GW (G0W0 from r2SCAN) predicts that Sr15SnW8O40 (P1) (start: r²SCAN) has a theoretical band gap of 4.2 eV.
hybrid DFT (HSE06) gives Cd12Zn3InNTe15 (R3m) a theoretical band gap of 1.2 eV.
hybrid DFT (HSE06) predicts that InBrCl2 (P4_2/mnm) has a theoretical band gap of 3.1 eV.
hybrid DFT (HSE06) predicts that Mg10(CN2)9BrCl (P3m1) has a theoretical band gap of 3.3 eV.